{"compound": "Sc₂AgZn", "space_group": "Cmcm, orthorhombic", "method": "PBEsol", "D(E) averaged from about 0.2 eV below to about 0.2 eV above EF [states/eV per atom]": 0.815, "shear modulus (VRH average) [GPa]": 32.40, "Hill Young's modulus EH [GPa]": 86.42, "Poisson's ratio νH in the Hill approximation": 0.334, "polycrystalline longitudinal sound velocity [km s⁻¹]": 4.712, "transverse wave speed cT in a polycrystalline solid [km s⁻¹]": 2.355}
{"compound": "Nb₂CSi", "space_group": "P6₃/mmc, hexagonal", "method": "PBEsol", "D(E) averaged from about 0.2 eV below to about 0.2 eV above EF [states/eV per atom]": 0.359, "shear modulus (VRH average) [GPa]": 116.8, "Hill Young's modulus EH [GPa]": 297.9, "elastic stiffness c11 [GPa]": 322.1, "elastic stiffness c12 [GPa]": 141.7, "elastic stiffness c13 [GPa]": 183.5}